DFT-PBE predicts that a neutral Nb-site vacancy (site 2 of 2) in Ta2Nb4C3 (space group C2/m, monoclinic) (27-atom simulation cell, with respect to the elemental phases) (remark: doubtful: it includes the strain energy of another functional's geometry) has a ΔEf of 4.84 eV.
MACE-MPA-0 (machine-learned potential) gives a neutral O-site vacancy (next to 1 Ti) in ordered PbZr0.5Ti0.5O3 (space group P4mm, tetragonal) (30-atom simulation cell, with respect to the elemental phases) a ΔEf of 4.88 eV.
PBE+D3 gives neutral interstitial Cu in trigonal tellurium (space group P3_121, trigonal) (27-atom simulation cell, with respect to the elemental phases) (remark: doubtful: it includes the strain energy of another functional's geometry) a ΔEf of 1.13 eV.
PET-OMat-S (machine-learned potential) gives a neutral Al-site vacancy (site 1 of 6) in Al6N5P (space group Cm, monoclinic) (36-atom simulation cell, with respect to the elemental phases) a ΔEf of 1.70 eV.
PBE+D3(BJ) gives a neutral Te-on-Sb antisite in diantimony tritelluride (space group R-3m, rhombohedral) (Sb-rich chemical potentials, 35 atoms per supercell, biaxial ε∥ = -1% in (0001)) a ΔEf of 1.07 eV.
SevenNet-l3i5+D3(BJ) (machine-learned potential) predicts that a neutral O-site vacancy (site 2 of 2) in ordered Sr0.5Ca0.5Au2O4 (space group I-4, tetragonal) (28-atom simulation cell, with respect to the elemental phases) has a ΔEf of 1.73 eV.
MACE-MPA-0 (machine-learned potential) predicts that a neutral C vacancy in beta-K2CO3 (space group C2/c) (36-atom cell, from the pure elements) has a ΔEf of 6.86 eV.
PBE+D3 predicts that a neutral N-site vacancy (next to 3 Si) in ordered Ge0.5Si2.5N4 (space group I-4, tetragonal) (28-atom simulation cell, with respect to the elemental phases) (remark: doubtful: it includes the strain energy of another functional's geometry) has a ΔEf of 5.27 eV.
SevenNet-0 (machine-learned potential) gives a neutral H vacancy (4-fold site) in cotunnite-type CaH2 (space group Pnma) (24-atom cell, Ca-rich) a ΔEf of -0.20 eV.
DFT-PBE gives a neutral Ge-site vacancy (site 1 of 5) in ordered Sn0.25Ge0.625Si0.125 (space group P3m1, trigonal) (biaxially strained by -2.4% in the (0001) plane, supercell of 32 atoms, pure-element chemical potentials) (remark: doubtful: it includes the strain energy of another functional's geometry) a ΔEf of -0.19 eV.
vdW-DF-C09 gives a neutral N-site vacancy (site 5 of 6) in ordered Ga0.5Al3.5N3P (space group P1, triclinic) (32-atom simulation cell, with respect to the elemental phases) (remark: doubtful: it includes the strain energy of another functional's geometry) a ΔEf of 4.16 eV.
DFT (LDA) predicts that a neutral Al-site vacancy (site 4 of 4) in Al4N3P (space group Pm, monoclinic) ((001) biaxial strain ε = +1.5% (indexed on the ordered crystal's axes), 32 atoms per cell, elemental reference states) (remark: doubtful: it includes the strain energy of another functional's geometry) has a ΔEf of 6.46 eV.